DFT results

Task: estimate the RPBE + harmonic transition-state theory on rescaled r2SCAN geometries and vibrations result for one additional O atom incorporated in an amorphous Ti35Si22N43 matrix (mean of per-cell values, not corrected for tunneling) (remark: not checked against measurements; mostly host atoms move at a saddle, so the prefactor is poor; a site's energy may be too low, if the glass itself settled; a most stable site has a host atom moved to another place, and a lower one may have been missed; for H in metallic glasses such barriers are mostly above the measured ones; a learned potential made the glass; may be off by several orders of magnitude).
Answer: log10 of the diffusivity in m²/s (25 °C) -40.4, log10 of the diffusivity in m²/s (100 °C) -33.6 and log10 of the diffusivity in m²/s (400 °C) -21.5

Q: What does HSE06 on r2SCAN geometries give for an In atom (bonded to 5 O; to 4 O without the defect; 2.55 Å from the defect) at interstitial H (charge -1; as a hydroxyl; nearest metals Zn at 2.4 Å, In at 2.6 Å, Zn at 2.6 Å, In at 2.7 Å and Zn at 2.9 Å) in amorphous mixed oxide of indium, gallium and zinc in the atomic proportions 5:1:3 (remark: such values missed their lab check, which had only other elements; a learned potential made the glass; it may ionize in a larger cell; metals trap two of the electrons, and in HSE06 such forms are almost never as stable as charge +1; includes a lasting rearrangement of the glass)?
A: The quadrupole coupling C_Q of ¹¹⁵In is 288 MHz.

Q: What does r2SCAN ΔSCF on r2SCAN+rVV10 geometries give for an O atom (bonded to H and O, and to Si of the surface) of intact adsorbed H2O2 on pristine NiSi(010) in the Pnma setting with b as the smallest lattice parameter (surface coverage 0.89 nm⁻²) (remark: not checked against measurements; the thin slab distorts; the surface is metastable, as it has a lower form; at best metastable, as a reacted form is lower)?
A: The core-level O 1s binding-energy shift (relative to O bonded to H and O in gaseous H2O2, after adding the adsorbate-free surface's work function) is -2.52 eV, the initial-state part of the O 1s shift (relative to O bonded to H and O in gaseous H2O2, after adding the adsorbate-free surface's work function) is 2.57 eV and the final-state (screening) part of the O 1s shift (relative to O bonded to H and O in gaseous H2O2, after adding the adsorbate-free surface's work function) is -5.09 eV.

Task: estimate the PBEsol ΔSCF on r2SCAN+rVV10 geometries result for an O atom (bonded to C, and to 2 W of the surface) of intact adsorbed MeCHO on adsorbate-free W (110) facet (surface coverage 0.88 nm⁻²) (remark: its lab check passed, but had no case like this).
Answer: core-level O 1s binding energy (from the Fermi level, calibrated to one measured line) 531.68 eV